diamond cubic silicon, substitutional Pt atom (Pt_Si), charge +1, spin 1/2, about C3v symmetry, nucleus: Si with 4 Si at 2.36 Å, 9.81 Å from the atom with the most spin, mean of 3 alike by r2SCAN on HSE06 geometries (remark: rough, as it's sensitive to the k-mesh; the isotropic part lacks core polarization) -> Si-29 contact hyperfine constant -4.00 MHz, A_dip(²⁹Si) (A∥ = A_iso + 2A_dip) -1.23 MHz
cobalt disilicide (Fm-3m), Na_i migration by r2SCAN -> Bader atomic charge of sodium in the transition-state configuration 0.74 e, magnetic moment of Na at the transition state 0.0 Bohr magnetons, defect relaxation volume in the saddle-point configuration 19.4 Å³, minimum Na-Si distance at the transition state 2.45 Å, minimum Na-Co distance at the transition state 2.63 Å
Si-Si bond cleavage in Si(SiH3)2(OH)-SiH3 (a cluster model of silicon) by HF in aqueous solution, 6 added explicit waters, c(etchant) = 1 mol/L, associative path instead of the lowest path located by LC-ωPBE-D3(BJ)/SMD//B3LYP-D4 (remark: this method missed its lab check) -> activation free energy at 25 °C (largest rise from the reactants or any earlier minimum) 117.6 kJ/mol
ZB indium phosphide, Sb replacing In (Sb_In) by r2SCAN+rVV10 with HSE06 band edges (remark: such peaks were too low in GaN) -> PL peak position for radiative hole capture by the +1 charge state 0.43 eV
aqueous conversion of [Sn(OH)2(H2O)] (distorted trigonal pyramidal, singlet) to [Sn(OH)2] (bent, singlet), balanced with H2O(l) by LC-ωPBE-D3(BJ)/SMD//B3LYP-D4 with no outer waters (remark: not checked against measurements) -> ΔG°(25 °C) 11.4 kJ/mol
amorphous multicomponent oxide with In, Ga and Zn cations in a mole ratio of 1:3:2, O atom (bonded to 1 In, 1 Ga and 2 Zn at 1.91 to 2.23 Å), quenched structure 5, no defects by LAK on r2SCAN geometries (remark: such values missed their lab check; a learned potential made the glass) -> ¹⁷O quadrupolar coupling constant C_Q 2.91 MHz
reaction Ru(chd)(CO)3* → Ru(CO)3* + chd* on Ru(0001) precovered with 1.3 chd per nm², 1.59 nm² cell, chd: 1,3-cyclohexadiene by RPBE//rev-vdW-DF2 (remark: the search may have missed a lower arrangement of the layer; the clean surface's value is doubtful) -> change in transition-state energy from the clean surface, with both energies relative to the gas -0.04 eV
a-InGaZnO4, O atom (bonded to 2 In and 2 Zn; 2.86 Å from the defect) at interstitial H (charge -1; as H on metal; nearest metals Zn at 1.8 Å, Ga at 1.8 Å, In at 2.1 Å, In at 2.7 Å and Zn at 3.1 Å) by r2SCAN (remark: not checked against measurements; a learned potential made the glass; usually not the lowest form at this charge; without the cell's charged background, about 0.2 eV higher per unit of positive charge; with the core hole its sign may differ) -> O 1s binding energy shift without final-state effects, relative to the O average in the defect-free film -0.36 eV, initial-state ΔBE(O 1s) vs. the same atom without the defect -0.12 eV
amorphous Ta2O5 with 4.7 OH per nm², reaction O-H* + MoOCl4 → O-MoCl4(OH)*, 1.27 nm² cell by ωB97M-V//r2SCAN+rVV10 (remark: not checked against measurements; one patch of a glass that a learned potential made; the slab has a lower form) -> reaction energy before product desorption, relative to the separated reactants -0.65 eV
gas-phase reaction Co(tfac)3 → Co(tfac)2 + tfac, tfac: trifluoroacetylacetonato by PBE0-D3(BJ) (remark: not checked against measurements; the functionals disagree widely) -> reaction enthalpy for bond cleavage at 298 K 162.1 kJ/mol, molar reaction entropy Δ_rS_m at 298 K and 1 bar 260 J/(mol K)
reaction Ni(PF3)4(g) + AlH3(N(CH3)3)(g) → NiAl(s) + N(CH3)3(g) + 4 PF3(g) + 3/2 H2(g) by r2SCAN+rVV10//rev-vdW-DF2 (remark: this method missed its lab check, putting depositions too far uphill) -> reaction energy from total electronic energies 1.34 eV, ΔG at 200 °C with each gas at 1 bar -2.06 eV, ΔG at 300 °C with each gas at 1 bar -2.70 eV, ΔG at 400 °C with each gas at 1 bar -3.33 eV
zinc-blende GaAs (F-43m), O on As's site, charge +1, no free-carrier scattering, 1e20 defects/cm³, 300 K, relaxation-time approximation by r2SCAN + T-matrix and Boltzmann transport (remark: this method missed its lab check on dopants that give free carriers; the defect's scattering is probably a little low) -> frequency below which phonons contribute 50% of κL 1.4 THz, MFP below which phonons contribute 50% of the lattice thermal conductivity 120 nm
180° DW on (110) in tetragonal BaTiO3, -2.5% biaxial strain, ⊥ Ps by r2SCAN (remark: not checked against measurements) -> domain wall energy density 41.4 mJ/m², domain-wall motion barrier per unit wall area 137.8 mJ/m², polarization difference across the domain wall 111.7 μC cm⁻²
c-CH(SiH3)CHCHCHCH on CoSi(100) with mixed Co/Si termination by RPBE//rev-vdW-DF2 (remark: the same calculation in rev-vdW-DF2 missed its lab check; some starts fell apart, so it may be short-lived) -> energy of adsorption (negative = exothermic) -0.73 eV, formation energy referenced to gas-phase SiH4, CH4 and H2 5.95 eV
one Ni atom on a free-standing graphene membrane from which one C atom has been removed by RPBE on r2SCAN+rVV10 geometries (remark: not checked against measurements; leaving the opening costs more) -> through-sheet diffusion barrier from where the atom lands 2.02 eV
intermediate species in Ga–As bond rupture through attack of OH⁻ on Ga(OH)2(H2O)-AsH2 (a molecular model of GaAs) in aqueous medium, 4 further explicit waters, etchant at 1 mol/L, hydrolysis; at this point: with the bond broken and no new group other than water on the metal by ωB97M-V/SMD//B3LYP-D4 -> Ga(central)–As(leaving) Wiberg index 0.03, partial charge on the central Ga from IAO population analysis 1.37 e, q_IAO(leaving As) -0.64 e
hydrogen-covered InN(0001), reaction SiH4(g) + H* → SiH3* + H2(g) (exchange with a surface group; the molecule's Si atom gives one of its own H atoms to the leaving group, and takes the surface's) at a surface In atom, H-covered to 0.75 monolayer, 1.30 nm² periodic surface cell by rev-vdW-DF2//r2SCAN+rVV10 (remark: not checked against measurements; the saddle covers only part of the step) -> activation barrier relative to the adsorbed state 0.89 eV, saddle-point energy relative to the separated reactants 0.45 eV, reverse reaction barrier relative to the adsorbed product state 0.95 eV
SiH* dissociation into H* and Si* on SiCl-covered Rh(111) (SiCl coverage 7.0 nm⁻²), slab cell with a surface area of 1.01 nm² by optB88-vdW//rev-vdW-DF2 (remark: not checked against measurements) -> reaction energy E_rxn, non-interacting separate adsorbates 0.13 eV
wurtzite Al0.75Sc0.25N co-doped with Mg on 4.17% of cation sites and O on 4.17% of anion sites, 0 GPa, Al34Sc12Mg2N46O2 quasirandom supercell, single configuration, one polar domain by HSE06 (remark: the same calculation in r2SCAN+rVV10 missed its lab check) -> piezoelectric charge constant d33 17.0 pm/V, piezoelectric charge constant d31 -6.3 pm/V, piezoelectric charge constant d15 -2.7 pm/V, piezoelectric strain coefficient d33,f of a laterally clamped film, along c 10.07 pm/V
reaction Ir(cod)* → Ir* + cod* on Ir(111), cod: 1,5-cyclooctadiene by optB88-vdW//rev-vdW-DF2 (remark: this method puts whole depositions too far uphill) -> reaction energy E_rxn, non-interacting separate adsorbates 1.45 eV
anatase TiO2 supercell of 16 formula units with 2 Ti replaced by Al and 1 O vacancy, single SQS, zero stress, space group P1 by DD-PBE0 on r2SCAN+rVV10 geometries (remark: not checked against measurements) -> computed energy gap 3.93 eV
reaction NiCl2(g) → Ni(s) + Cl2(g) by optB88-vdW//rev-vdW-DF2 (remark: this method missed its lab check, putting depositions too far uphill) -> reaction energy from total electronic energies 0.40 eV, ΔG at 200 °C with each gas at 1 bar 0.59 eV, ΔG at 300 °C with each gas at 1 bar 0.63 eV, ΔG at 400 °C with each gas at 1 bar 0.67 eV
methyl-functionalized amorphous SiO2 (model of SiOCH) with 2.8 Si-CH3/nm² and 1.4 OH/nm², reaction O-H* + SiH(NMe2)3 → O-SiH(NMe2)2* + HNMe2 (SiH(NMe2)3 = tris(dimethylamino)silane), 1.45 nm² surface unit cell, gas-phase pressure of 10 Pa by transition-state theory on r2SCAN+rVV10 (remark: this method missed its lab check on sticking probabilities; a higher saddle may lie on the way; one patch of a glass that a learned potential made; the slab may have a lower form) -> Arrhenius activation energy for reaction from the adsorbed state (250 °C) 0.57 eV, log10 of the attempt frequency for reaction from the adsorbed state in s⁻¹ at 250 °C 11.3, log k (base 10, k in s⁻¹) for the surface reaction from the adsorbed state at 250 °C 5.8, log kb (base 10, backward reaction, s⁻¹) at 250 °C 10.1, decadic logarithm of the reaction probability per incident molecule at 250 °C -5.2
MoF2(a) → MoF(a) + F(a) on the Mo(110) facet by r2SCAN+rVV10//rev-vdW-DF2 (remark: this method puts whole depositions too far uphill) -> reaction energy E_rxn, non-interacting separate adsorbates 0.25 eV
interstitial O in amorphous In-Ga-Zn-O with an In:Ga:Zn atomic ratio of 2:1:1, at a site where it rests at charge 0 as a peroxide ion, with O bonded to Zn at 2.06 Å, In at 2.18 Å, In at 2.40 Å, and O bonded to In at 2.16 Å, In at 2.19 Å, Zn at 2.28 Å by HISS (remark: a learned potential made the glass; not checked against measurements, and a related check on crystals missed; a single hole may be bound too weakly; one site in one model) -> E_CBM - E(0/1-) 0.86 eV, E_CBM - E(1-/2-) 1.56 eV, E(0/1-) - E_VBM 2.19 eV, E(1-/2-) - E_VBM 1.49 eV
wurtzite AlN with 16.7% Zn and 16.7% Hf on the cation sublattice, (0001) growth plane, -1% biaxial strain, disorder represented by a single quasi-random Al32Zn8Hf8N48 supercell by r2SCAN+rVV10 (remark: not checked against measurements) -> piezoelectrically stiffened longitudinal sound velocity along the c axis 7.71 km s⁻¹
free pair of neutral rhenium and lead atoms, lowest state found, V(r)/(Z_1Z_2e²/4πε_0r) by scalar-relativistic r2SCAN (remark: not checked against measurements; lacks spin-orbit coupling, which matters here) -> screening function φ(2 Å) 6e-05, screening function φ(2.2 Å) -2.15e-05, screening function φ(2.4 Å) -5.84e-05
amorphous Si3N4 film surface with NH2 and NH site densities of 4.3 and 4.3 nm⁻², respectively, octylphosphonic acid adsorbed, 2.33 nm² surface unit cell, gas-phase pressure of 10 Pa by transition-state theory on optB88-vdW//r2SCAN+rVV10 (remark: not checked against measurements; one patch of a glass that a learned potential made; the slab has a lower form) -> lg θeq for molecular adsorption at 250 °C, with no reactions considered 0.0
bromellite (beryllium oxide), O-site vacancy (V_O), ground-state configuration in each charge state by HSE06 (remark: not checked against measurements) -> E_f(strained) − E_f(unstrained) for q = +2 at EF = E_VBM, hydrostatic ΔV/V0 = -1.5% 116 meV, E_f(strained) − E_f(unstrained) for q = +2 at EF = E_VBM, hydrostatic ΔV/V0 = +1.5% -121 meV, E_form(ε_biax = -2%) − E_form(ε_biax = 0), (001) plane, q = +2, EF = EV 319 meV, E_form(ε_biax = +2%) − E_form(ε_biax = 0), (001) plane, q = +2, EF = EV -160 meV, change in defect formation energy at -1% strain under uniaxial stress along [100], charge state +2, Fermi level at the VBM 50 meV, change in defect formation energy at +1% strain under uniaxial stress along [100], charge state +2, Fermi level at the VBM -26 meV
gaseous W(CO)2, name: dicarbonyltungsten by B2GP-PLYP-D3(BJ)//ωB97X-D3(BJ) (remark: not checked against measurements) -> first vertical ionization energy 7.72 eV, EA (vertical) 1.55 eV, adiabatic electron affinity (AEA) 1.63 eV, anion VDE 1.63 eV
ruthenium aluminide (Pm-3m), free-standing (110) slab, 2.32 nm thick,, 11 ML thick by RPBE on rescaled r2SCAN geometries (remark: functionals differ widely on its moments) -> density of states at the Fermi level 0.873 states/(eV atom)
a 3-layer stack of MoS2 in AbA CaC AbA stacking, sites lettered from the bottom, anions in capitals, doped by two symmetric gates, carriers at 300 K, atoms held fixed by rev-vdW-DF2 (remark: not checked against measurements; rough if the carriers fill a light pocket) -> height of the Fermi level above the top of the valence band at 3×10¹³ holes per square centimeter -83 meV, height of the Fermi level above the top of the valence band at 1×10¹³ holes per square centimeter -16 meV, height of the Fermi level above the top of the valence band at 0.3×10¹³ holes per square centimeter 25 meV, μ − E_CBM at an areal electron density of 0.3×10¹³ cm⁻² -76 meV, μ − E_CBM at an areal electron density of 1×10¹³ cm⁻² -43 meV, μ − E_CBM at an areal electron density of 3×10¹³ cm⁻² -10 meV